Computed values

[DFT (r2SCAN)] hexagonal RhPtSn in P6₃/mmc: electrons per atom (filled shells, Rh 4d) = 8.5, band centre from the Fermi level (filled shells, Rh 4d) = -2.44 eV, electrons per atom (filled shells, Pt 5d) = 9.1, band centre from the Fermi level (filled shells, Pt 5d) = -3.20 eV, electrons per atom (filled shells, Sn 5s) = 1.3, band centre from the Fermi level (filled shells, Sn 5s) = -8.52 eV
[DFT (r2SCAN)] Zr3RuCu2 in P-3m1: nearest neighbours (Zr–Cu) = 2.79 Å, nearest neighbours (Zr–Ru) = 2.81 Å
[r²SCAN+rVV10] triclinic C₁₇H₁₅ClCuN₂O₂ in P1̄: hole mass (along a) = 1.4 m_e, hole mass (at 3° from the normal to the ac plane) = 47 m_e
[r²SCAN+rVV10] monoclinic ZnSbO₂Br in P2₁/m: nearest neighbours (Zn–O) = 1.99 Å, nearest neighbours (Sb–O) = 2.01 Å, nearest neighbours (Zn–Br) = 2.36 Å
[DFT (r2SCAN)] NaIn2F7 in Cmmm: electron mass (along a) = 0.46 m_e, electron mass (along c) = 0.50 m_e, electron mass (along b) = 0.51 m_e
[DFT (r2SCAN)] monoclinic MgHf₅N₆ in C2/m: states at the Fermi level = 0.23 per eV per atom
[r²SCAN+rVV10] hexagonal ZrS₂ in P6₃mc: nearest neighbours (Zr–S) = 2.57 Å
[r²SCAN+rVV10] CeYC2Br2 in Cm: plasma frequency = 2.51 eV, rms Fermi velocity = 3.77 ×10⁵ m/s, resistivity times mean free path = 36.7 ×10⁻¹⁶ Ω m², lowest plasma frequency = 0.30 eV, highest plasma frequency = 3.42 eV, resistivity times mean free path along best axis = 21.6 ×10⁻¹⁶ Ω m²
[DFT (r2SCAN)] orthorhombic UFeAl in Amm2: magnetic moment = 0.33 μB/atom
[DFT (r2SCAN)] orthorhombic TiTa₂Nb₂B₆ in Cmmm (remark: metallic, and in good metals electrons carry most of the heat): bulk over shear modulus = 1.23, longitudinal sound speed = 7.88 km/s, transverse sound speed = 4.92 km/s, mean sound speed = 5.42 km/s, Debye temperature = 735 K, minimum lattice thermal conductivity = 2.0 W/(m K)
[r²SCAN+rVV10] triclinic C₁₈H₁₄Br₄ in P1̄: mean Bader basin volume (C) = 10.2 Å³, mean Bader basin volume (H) = 6.5 Å³, mean Bader basin volume (Br) = 34.6 Å³
[r²SCAN+rVV10] tetragonal C₁₂H₃₆Cl₂MoP₄ in I4̄2m: effective density of valence states at 300 K = 5.5e+20 per cm³, distance to the next valence band of its spin = 1.90 eV, distance to the valence top of the other spin = 0.18 eV
[r²SCAN shifted to the HSE06 gap] NaCa3SbO6 in R-3c: refractive index at 589 nm (across c) = 1.84, refractive index at 589 nm (along c) = 1.82
[DFT (r2SCAN)] monoclinic LaMoO₄Br in Pc: gap slope with pressure = 45.1 meV/GPa, calculated gap slope with log volume = -3.12 eV, calculated least direct gap slope with log volume = -3.12 eV, hydrostatic bulk modulus = 69.1 GPa
[DFT (r2SCAN)] tetragonal Zn₂GeS₄ in I4̄2m: quadrupole coupling size (Ge) = 0.805 MHz, highest NQR line (Ge) = 0.134 MHz, field gradient Vzz (S) = 12.7 ×10²¹ V/m², field gradient's asymmetry (S) = 0.79, quadrupole coupling size (S) = 21.3 MHz, highest NQR line (S) = 11.7 MHz
[DFT (r2SCAN)] rhombohedral CaPd₄GaSn₂ in R3̄m: elastic constant (C11) = 163 GPa, elastic constant (C12) = 105 GPa, elastic constant (C13) = 55.5 GPa, elastic constant (C33) = 60.5 GPa, elastic constant (C44) = 23.4 GPa, elastic constant (C14) = -0.1 GPa